We ran HSE06-D3(BJ)//r2SCAN+rVV10 on the etch step *Ta + *OH + HF(g) + H2O(g) → *Ta-F + H2O(g) + H2O(g) (HF turning OH into H2O, with H2O as the proton's relay) on amorphous Ta2O5 with 4.7 OH per nm² (at a site with one Ta that starts bonded to O at 1.88, O at 1.89, O at 1.90, O at 1.91 and O at 2.05 Å, 1.27 nm² cell) (remark: not checked against measurements; one patch of a glass that a learned potential made; the saddle may be that of another motion; the surface is metastable, as it has a lower form) and found that its reaction barrier measured from the adsorbed initial state is 0.44 eV, its transition-state energy relative to the separated reactants is -1.00 eV and its energy barrier for the back reaction from the adsorbed product complex is 0.81 eV. We ran RPBE//r2SCAN+rVV10 on the etch step *GaF + HF(g) → *GaF-F + H (on 1 As) (HF splitting its H-F bond; once the site has reacted with 1 HF) on (110) face of GaAs with no preadsorbed species (1.35 nm² cell) (remark: not checked against measurements; a higher saddle may lie on the way; the saddle covers only a later part of the step) and found that its reaction barrier measured from the adsorbed initial state is 0.69 eV and its transition-state energy relative to the separated reactants is 0.26 eV. We ran r2SCAN+rVV10 on the reaction Cl* + H* → HCl(g) (recombinative desorption) at the two atoms of the upper terrace's last dimer (Si-Cl and Ge-H) on otherwise bare Si(001)-2×1 surface with rebonded SB-type steps (4.73 nm² cell) (remark: this method missed its lab check on barriers; a bare dimer is flat rather than buckled in some state; a structure isn't fully relaxed; no saddle was found; other bonds change too; the steps were kept buckled, though a level form with spins is lower in some methods) and found that its forward reaction barrier, Ea,fwd is 2.39 eV. We ran HSE06-D3(BJ)//r2SCAN+rVV10 on the reaction O-H* + TaCl5 → O-TaCl4* + HCl (first ligand exchange) on hydroxylated hexagonal La2O3(0001) surface with 10.0 OH/nm² (1.20 nm² cell) (remark: r2SCAN+rVV10 missed its lab check on barriers; a higher saddle may lie on the way; other bonds change too; the saddle covers only a later part of the step; the saddle may be that of another motion) and found that its activation energy with respect to the adsorbed reactant is 1.55 eV and its effective energy barrier including the desorption step (largest climb from any state to any later state) is 1.87 eV. We ran rev-vdW-DF2//r2SCAN+rVV10 on the reaction SiH2Cl2(g) → SiH2Cl* + Cl* (dissociative adsorption) at two neighbouring rebonded atoms at a step's foot (bare Si and bare Si) on otherwise H-covered Si(001)-2×1 with rebonded SB steps (4.73 nm² cell) (remark: r2SCAN+rVV10 missed its lab check on barriers; a lower path may exist) and found that its activation energy with respect to the adsorbed reactant is -0.04 eV, its transition-state energy relative to the separated reactants is -0.42 eV, its activation energy of the reverse reaction is 2.15 eV and its overall energy barrier (largest rise from any state to a later one) is 0.00 eV. We ran RPBE//r2SCAN+rVV10 on the reaction O-H* + O-Mn(C5H5)* → (O)2Mn* + CpH (later ligand exchange; following O-H* + MnCp2 → O-Mn(C5H5)* + CpH; the grafted Mn is bonded to one O and one OH of the surface) on amorphous SiO2 surface with an OH density of 4.1 nm⁻² (1.45 nm² cell) (remark: r2SCAN+rVV10 missed its lab check on barriers; one patch of a glass that a learned potential made) and found that its forward reaction barrier, Ea,fwd is 0.67 eV, its reverse barrier height with respect to the products in their adsorbed state is 0.61 eV and its effective energy barrier including the desorption step (largest climb from any state to any later state) is 0.67 eV. We ran RPBE//r2SCAN+rVV10 on the etch step *NiBr + *Br → NiBr2(g) (the Ni is an adatom, and takes Br from the terrace) on NiAl(110), terrace coverage 4.3 Br/nm² (0.92 nm² cell) (remark: not checked against measurements; a structure isn't fully relaxed) and found that its ΔE‡ is 0.13 eV and its energy barrier of the back reaction from the adsorbed products is 0.14 eV. We ran r2SCAN+rVV10 on the etch step (*N)3Si(NH2) + HF(g) → (*N)3SiF + NH3(g) (HF replacing NH2, with a neighbouring group of the surface as the proton's relay) on amorphous Si3N4 slab bearing 4.3 NH2 and 4.3 NH per square nanometer of surface (at the Si that starts bonded to N at 1.72, N at 1.75, N at 1.77 and N at 1.77 Å, whose 1.72 Å bond breaks, 1.16 nm² cell) (remark: this method missed its lab check on barriers; its edge-sharing tetrahedra may be unusually reactive; one patch of a glass that a learned potential made; one site of one small amorphous model; the surface is metastable, as it has a lower form) and found that its reaction barrier measured from the adsorbed initial state is 1.27 eV, its transition-state energy relative to the separated reactants is 0.26 eV, its energy barrier for the back reaction from the adsorbed product complex is 1.56 eV and its overall Ea (max. rise from any state to a later one, incl. desorption) is 1.27 eV. When the reaction N-AlMe(OiPr)* + N2H4 → N-Al(OiPr)(NHNH2)* + CH4 (co-reactant's ligand exchange; following N-H* + AlMe2(OiPr) → N-AlMe(OiPr)* + CH4; the grafted Al is bonded to one N and one NH2 of the surface) on AlN(10-10) passivated with NH2 on Al and H on N, one on each top-layer atom (0.93 nm² cell) is calculated with r2SCAN+rVV10 (remark: this method missed its lab check on barriers; a higher saddle may lie on the way; a lower path may exist), the activation energy with respect to the adsorbed reactant is 1.64 eV, the transition-state energy relative to the separated reactants is 1.06 eV, the reverse barrier height with respect to the products in their adsorbed state is 1.83 eV and the effective energy barrier including the desorption step (largest climb from any state to any later state) is 1.64 eV. We ran RPBE//r2SCAN+rVV10 on the ligand transfer F* + Ga(NMe2)3 → NMe2* + GaF(NMe2)2, which hands NMe2 to a top In atom (originally bonded to 6 F) on InF3(01-12) surface (1.17 nm² cell) (remark: r2SCAN+rVV10 missed its lab check on barriers; a higher saddle may lie on the way; a lower path may exist; the saddle may be that of another motion) and found that its reaction barrier with respect to the adsorbed reactant is 1.24 eV and its transition-state energy relative to the separated reactants is 0.23 eV. We ran ωB97M-V//r2SCAN+rVV10 on the reaction BH2* → BH* + H* (decomposition of an adsorbed fragment; the group's H moves to a surface C atom that is bonded to its site) at the two atoms of one dimer (C-BH2 and bare C) on otherwise H-covered diamond(001)-2×1 (1.01 nm² cell) (remark: r2SCAN+rVV10 missed its lab check on barriers; the surface rearranged as it relaxed) and found that its forward reaction barrier, Ea,fwd is 1.10 eV. When the ligand transfer F* + BBr3 → Br* + BFBr2, which hands Br to a top Al atom (originally bonded to 4 F and 2 O) on a-AlOF (1.39 nm² cell) is calculated with ωB97M-V//r2SCAN+rVV10 (remark: r2SCAN+rVV10 missed its lab check on barriers; a lower path may exist; one site of one small amorphous model; the saddle may be that of another motion; the starting site has a lower form), the reaction barrier with respect to the adsorbed reactant is 0.89 eV, the transition-state energy relative to the separated reactants is 0.19 eV and the energy barrier of the back reaction from the adsorbed products is 0.28 eV. We ran rev-vdW-DF2//r2SCAN+rVV10 on the reaction H2S(g) → SH* + H* (dissociative adsorption; SH goes to the In atom and H to the As atom) at a threefold atom at the trench's edge and the dimer atom that it bears (bare In and bare As) on clean InAs(001)(2×4)-β2 (2.96 nm² cell) (remark: r2SCAN+rVV10 missed its lab check on barriers) and found that its activation energy with respect to the adsorbed reactant is 0.68 eV, its transition-state energy relative to the separated reactants is 0.13 eV and its activation energy of the reverse reaction is 0.82 eV. When the etch step *Al + *OH + HCl(g) + H2O(g) → *Al-Cl + H2O(g) + H2O(g) (HCl turning OH into H2O, with H2O as the proton's relay) on hydroxylated α-Al2O3(0001) (5.1 nm⁻² terminal OH, 5.1 nm⁻² bridging OH) (1.37 nm² cell) is calculated with RPBE//r2SCAN+rVV10 (remark: not checked against measurements; a higher saddle may lie on the way; the saddle covers only a later part of the step), the forward barrier from the starting geometry of the path is 0.19 eV, the transition-state energy relative to the separated reactants is -0.55 eV and the overall Ea (max. rise from any state to a later one, incl. desorption) is 0.66 eV. We ran HSE06-D3(BJ)//r2SCAN+rVV10 on the etch step HBr(g) → Br (on 1 Hf) + H (on 1 O), with the surface's Hf-F and Hf-F formed, and O-Hf and Hf-F parted (HBr splitting its H-Br bond, starting over Hf and O) on fluorinated m-HfO2(-111) with 18.3 F/nm² (1.31 nm² cell) (remark: not checked against measurements; a higher saddle may lie on the way; the saddle covers only a later part of the step; the surface is metastable, as it has a lower form) and found that its reaction barrier with respect to the adsorbed reactant is 1.06 eV, its transition-state energy relative to the separated reactants is 0.67 eV and its overall barrier (largest rise from any state to a later one) is 1.06 eV. When the reaction O-H* + TiF4 → O-TiF3* + HF (first ligand exchange) on hydroxylated anatase TiO2(001), OH_t density = 4.7 nm⁻² (t = terminal) (1.28 nm² cell) is calculated with RPBE//r2SCAN+rVV10 (remark: r2SCAN+rVV10 missed its lab check on barriers; the saddle covers only part of the step), the activation energy with respect to the adsorbed reactant is 0.20 eV, the transition-state energy relative to the separated reactants is 0.33 eV, the reverse barrier height with respect to the products in their adsorbed state is 0.18 eV and the effective energy barrier including the desorption step (largest climb from any state to any later state) is 0.38 eV. When the reaction BH3 → BH2* + H* (dissociative adsorption) on bare Cu(111) facet (0.88 nm² cell) is calculated with r2SCAN+rVV10 (remark: this method missed its lab check on barriers), the activation energy with respect to the adsorbed reactant is 0.59 eV, the transition-state energy relative to the separated reactants is -1.11 eV and the activation energy of the reverse reaction is 0.15 eV. We ran RPBE//r2SCAN+rVV10 on the reaction Ge-H* + SiH2(NEt2)2 → Ge-SiH2(NEt2)* + HNEt2 (ligand exchange on a hydrogen-ended surface) on Ge(100)-(2×1) with H-Ge-Ge-H surface dimers (1.28 nm² cell) (remark: not checked against measurements; a lower path may exist) and found that its activation energy with respect to the adsorbed reactant is 0.51 eV, its transition-state energy relative to the separated reactants is 1.08 eV, its reverse barrier height with respect to the products in their adsorbed state is 0.61 eV and its effective energy barrier including the desorption step (largest climb from any state to any later state) is 1.08 eV. We ran rev-vdW-DF2//r2SCAN+rVV10 on the reaction O-H* + Ta(NtBu)(NEt2)3 → O-Ta(NtBu)(NEt2)2* + HNEt2 (first ligand exchange) on monoclinic ZrO2(-111) ALD starting surface with 4.5 bridging hydroxyls (OH) per nm² (1.33 nm² cell) (remark: r2SCAN+rVV10 missed its lab check on barriers; a barrierless path may exist) and found that its activation energy with respect to the adsorbed reactant is 0.01 eV, its transition-state energy relative to the separated reactants is -1.01 eV, its reverse barrier height with respect to the products in their adsorbed state is 1.11 eV and its effective energy barrier including the desorption step (largest climb from any state to any later state) is 0.28 eV. When the reaction Si-N + CH3OH → Si-OCH3 + H-N of one molecule with one Si-N bond in Si2N2O (amorphous) (at one 1.75 Å bond picked as typical, with the attacked Si bonded to 1 O and 3 N, and the leaving N to 3 Si at angles of 87° and 134° to the bond) is calculated with r2SCAN+rVV10 (remark: barely checked against measurements; a learned potential made the glass; other bonds change too; probably about 0.2 eV too low, to judge by coupled cluster on molecules; includes the molecule's move from another atom, where it may react more easily; the attacked bond doesn't fully break), the transition-state energy above the molecule's lowest state beside the bond is 3.52 eV. We ran RPBE//r2SCAN+rVV10 on the reaction CoCp2 → Co(C5H5)* + C5H5* (dissociative adsorption) on TiN(100) surface without adsorbates (1.16 nm² cell) (remark: r2SCAN+rVV10 missed its lab check on barriers; its electronic state is in doubt) and found that its highest minimum-to-saddle barrier is 1.12 eV, its transition-state energy relative to the separated reactants is 1.40 eV, its reverse activation barrier, largest minimum-to-saddle rise is 1.30 eV and its overall energy barrier (largest rise from any state to a later one) is 1.40 eV. We ran r2SCAN on r2SCAN+rVV10 geometries on the reaction Sn-O + CH3OH → Sn-OCH3 + H-O of one molecule with one Sn-O bond in SnO2 (amorphous) (at the bond with the lowest transition state found) (remark: barely checked against measurements; a learned potential made the glass; probably about 0.2 eV too low, to judge by coupled cluster on molecules; the search is unsure in glasses with a metal; the molecule may have easier ways to react; the attacked bond doesn't fully break; includes the molecule's move from another atom, where it may react more easily) and found that its transition-state energy above the molecule's lowest state beside the bond is 0.66 eV. When the ligand transfer Cl* + Hhfac → hfac* + HCl, which hands hfac to a top Ga atom (originally bonded to 3 N and 2 Cl) on Cl-covered GaN(0001) having three Cl atoms for each four uppermost Ga (1.05 nm² cell) is calculated with RPBE//r2SCAN+rVV10 (remark: r2SCAN+rVV10 missed its lab check on barriers; a higher saddle may lie on the way; a lower path may exist; the polar slab has an unscreened field), the reaction barrier with respect to the adsorbed reactant is 3.15 eV and the transition-state energy relative to the separated reactants is 3.43 eV. We ran r2SCAN on r2SCAN+rVV10 geometries on the reaction Si-H + HCl → Si-Cl + H2 of one molecule with one Si-H bond in hydrogenated amorphous silicon, with 10% H (modelled as H12Si108) (at one 1.49 Å bond picked for a low transition state, with the attacked Si bonded to H at 1.49, Si at 2.40, Si at 2.44 and Si at 2.47 Å, and the leaving H to 1 Si) (remark: barely checked against measurements; a learned potential made the glass; other bonds change too; probably about 0.2 eV too low, to judge by coupled cluster on molecules; the highest of 2 saddles; a higher saddle may lie on the way) and found that its transition-state energy above the molecule's lowest state beside the bond is 1.03 eV.